Computed values

We ran rigid-ion Morse (force field) on Al2O3 (Pna21) (+2% biaxial strain in the (001) plane) and found that its elastic strain energy is 9.597 meV/atom and its avg. in-plane stress (+ = tension) is 8.657 GPa.

When Pb2TiSnO6 (No. 25) (+2% biaxial strain parallel to (100)) is calculated with GGA-PBEsol, the elastic strain energy is 5.959 meV/atom and the avg. in-plane stress (+ = tension) is 3.695 GPa.

When GaTaO4 (Cmc21) (-1% biaxial strain in the (010) plane) is calculated with GGA-PBE, the elastic strain energy is 1.633 meV/atom and the avg. in-plane stress (+ = tension) is -1.833 GPa.

We ran PBEsol+D3 on tellurium-I (+1.5% biaxial strain parallel to (0001)) and found that its elastic strain energy is 2.418 meV/atom and its avg. in-plane stress (+ = tension) is 0.710 GPa.

We ran GGA-PBE on WTiCN (No. 164) ((0001)-plane biaxial strain: +1.5%, cell clamped out of plane) (remark: doubtful: it includes the strain energy of another functional's geometry) and found that its elastic strain energy is -6.047 meV/atom.

We ran DFT-LDA on a sheet of InI (+0.5% uniaxial strain in its plane, at right angles to a shortest lattice vector) and found that its elastic strain energy is 0.023 meV/atom and its uniaxial membrane stress (negative in compression) is 0.031 N/m.

When MoHf2C3 (P63mc) (+1.5% uniaxial strain along [11-20]) is calculated with PET-OMat-S (machine-learned potential), the elastic strain energy is 0.905 meV/atom and the uniaxial stress (tension positive) is 1.272 GPa.

We ran PET-OMat-S (machine-learned potential) on PbCdSSe (No. 186) (-0.75% [0001] uniaxial strain) and found that its elastic strain energy is 0.300 meV/atom and its uniaxial stress (tension positive) is -0.421 GPa.

When Pb4SSeTe2 (No. 160) (+2% biaxial strain parallel to (0001)) is calculated with DFT-LDA, the elastic strain energy is 5.085 meV/atom and the avg. in-plane stress (+ = tension) is 1.407 GPa.

When BST50 (No. 8) (-1.5% [010] uniaxial strain) is calculated with GGA-PBEsol, the elastic strain energy is 2.089 meV/atom and the uniaxial stress (tension positive) is -3.548 GPa.

We ran GGA-PBE on bismuth-IV (sheared by +3.6% between the [010] and [100] axes) and found that its elastic strain energy is 2.117 meV/atom and its shear component of the stress tensor is 0.539 GPa.

We ran LCBOP (force field) on diamond (carbon) (+1.2% biaxial strain parallel to (001)) and found that its elastic strain energy is 5.725 meV/atom and its avg. in-plane stress (+ = tension) is 13.10 GPa.

We ran PBE+D3(BJ) on wurtzite magnesium oxide (+2% biaxial strain parallel to (10-10)) and found that its elastic strain energy is 4.323 meV/atom and its avg. in-plane stress (+ = tension) is 2.920 GPa.

We ran MACE-MPA-0 (machine-learned potential) on Pt2CuAl (No. 123) (+2.4% [001] uniaxial strain) and found that its elastic strain energy is 3.218 meV/atom and its uniaxial stress (tension positive) is 3.094 GPa.

When ZrSnO4 (No. 65) ((010)-plane biaxial strain: -3%, cell clamped out of plane) is calculated with MACE-MPA-0 (machine-learned potential), the elastic strain energy is 40.70 meV/atom and the avg. in-plane stress (+ = tension) is -17.83 GPa.

When VFe2Al (No. 225) (uniaxial strain ∥ [001]: -4.5%, transverse dimensions constant) is calculated with DFT-LDA, the elastic strain energy is 37.22 meV/atom and the uniaxial stress (tension positive) is -25.73 GPa.